We ran LDA on La<sub>2</sub>W<sub>2</sub>C<sub>3</sub> (C2/m) and found that its density of states within about 0.2 eV of the Fermi energy is 0.371 states/eV per atom. When NbVBr<sub>6</sub> (Fm-3m) (at 2 GPa) is calculated with r²SCAN, the density of states within about 0.2 eV of the Fermi energy is 0.506 states/eV per atom, the DOS spin polarization near E<sub>F</sub> is -95.68 % and the largest on-site spin moment is 2.529 μ_B. When Fe<sub>3</sub>MnSi<sub>4</sub> (R3) is calculated with r²SCAN, the density of states within about 0.2 eV of the Fermi energy is 0.519 states/eV per atom, the DOS spin polarization near E<sub>F</sub> is -76.37 % and the largest on-site spin moment is 2.296 μ_B. When TiGaBr6 (R-3) is calculated with GGA-PBEsol, the density of states within about 0.2 eV of the Fermi energy is 0.308 states/eV per atom. We ran rMS-RPBEl on WO<sub>2</sub> (I4<sub>1</sub>/amd) and found that its density of states within about 0.2 eV of the Fermi energy is 0.284 states/eV per atom and its energy relative to the rutile phase is 117.1 meV per atom. When NiPt<sub>3</sub>Te<sub>4</sub> (Fmmm) is calculated with r²SCAN, the density of states within about 0.2 eV of the Fermi energy is 0.137 states/eV per atom. When Pd<sub>8</sub>TeS (P-4) (+1.5% shear strain between [110] and [001]) is calculated with GGA-PBEsol, the density of states within about 0.2 eV of the Fermi energy is 0.466 states/eV per atom, the strain energy is 0.496 meV per atom and the σ<sub>shear</sub> is 0.676 GPa. When Cu4Sn (R-3m) is calculated with HSE, the density of states within about 0.2 eV of the Fermi energy is 0.231 states/eV per atom.